First-principles data

Compound	Symmetry	Functional	Calculated VBM–CBM gap [eV]
Gd₂CN₂O₂	P-3m1, #164	r²SCAN-L	3.1